compound & system & method & remark & mean energy of the lowest Zr d level in the conduction band (above the valence band edge) [eV] & bottom of the lowest Zr d level in the conduction band (above the valence band edge) [eV] & top of the lowest Zr d level in the conduction band (above the valence band edge) [eV] & filling of the lowest Zr d level in the conduction band [%] & share on Zr of the lowest Zr d level in the conduction band [%] \\
\hline
InGaZnO4 in the R3m structure with 11.1% Zr occupancy of the In positions (dopant density 1.4×10²¹ cm⁻³) & Ga and Zn ordered into separate layers, periodic impurities in the neutral charge state, lattice vectors from r2SCAN before doping, SOC off & HSE06 on r2SCAN geometries & not checked against measurements & 5.71 & 5.43 & 5.89 & 0.0 & 55 \\